First-principles data

[rev-vdW-DF2] bare Pt(111), ordered monolayer of the phosphonic acid C12H24F3O3P (R-PO(OH)2 → RPO3H* + ½ H2, R = 12,12,12-trifluorododecyl), 5 molecules per nm², 1 per cell (remark: this kind of calculation missed its lab check; such tilts were far too large; includes a rearrangement of the surface): tilt of the tails from the surface normal = 31 degrees